Calculated properties

A surface Ir atom (bonded to 9 Ir, and to F of the adsorbate; level with the adsorbate-free surface's top heavy atom) beside reacted SF4 (split into F3S (on Ir) and F (on Ir)) on bare (111)-oriented iridium surface (0.98 nm⁻² coverage) was studied in RPBE ΔSCF on r²SCAN+rVV10 geometries (remark: its lab check passed, but had no case like this; other products may be lower), where its Ir 4f7/2 core-electron binding energy (CEBE) from EF on a scale anchored to one measured line equals 60.95 eV and its Ir 4f7/2 binding energy shift relative to the substrate peak equals 0.15 eV.